Simulation summary

Calculations on the (100) surface of Cd2SSe (space group Pmmn) (5.8 Å film) with r²SCAN+D3(BJ)-ATM yield a calculated band-gap energy of 0.00 eV.
Calculations on the (010) surface of BiGaSe3 (space group P21/m) (3.9 Å film) with DFT-r2SCAN yield an electron affinity (EA) of 3.60 eV.
With r²SCAN+rVV10, we obtain for the (10-10) IrRh2CoAl4 surface (space group R-3m) (6.0 Å slab) a work function of 4.56 eV.
Calculations on a neutral scandium-site vacancy in YScSb2 (space group P-3m1) (36-atom supercell) with mBEEF yield a density of electronic states g(E) within roughly 0.4 eV on either side of the Fermi level of 0.304 states/eV per atom.
With DFT-PBEsol, we obtain for the (11-20) surface of BaCdOS (space group P63mc) (8.3 Å film) an E_surf of 0.56 J/m^2.
Calculations on the (100) In3Al2As4Sb surface (space group Imm2) (8.5 Å slab) with DFT (LDA) (remark: doubtful: it includes the strain energy of another functional's geometry) yield an E_surf of 0.67 J/m^2.
With PET-OMat-S (machine-learned potential), we obtain for Fe2Co5Ni4Pd (space group C2/m) an incompressibility of 177 GPa.
With SOGGA, we obtain for a neutral aluminum-site vacancy (14-fold site) in Ru2PtAl3 (space group Cmmm) (supercell size: 24 atoms, reference: pure elements) (remark: doubtful: it includes the strain energy of another functional's geometry) a formation energy E_f of 4.79 eV.